Calculated properties

TiN(111) bearing a full monolayer of O on the next N sites, one third of them capped with H, vs. amorphous TiO2 at 4.1 OH/nm², initial uptake of TiCl4 with no inhibitor, 10 Pa precursor partial pressure; transition-state theory on optB88-vdW//r2SCAN+rVV10 (no better than guessing on published processes) (remark: r2SCAN+rVV10 missed its lab check on sticking probabilities; first steps on ideal surfaces, not a film's selectivity; one patch of a glass that a learned potential made; this approach missed its lab check on selectivity; uptake on TiO2 may be too high); log10 of the uptake rate on oxidised TiN over that on TiO2 (150 °C): 0.0; log10 of the uptake rate on oxidised TiN over that on TiO2 (250 °C): -0.2; log10 of the uptake rate on oxidised TiN over that on TiO2 (350 °C): -0.6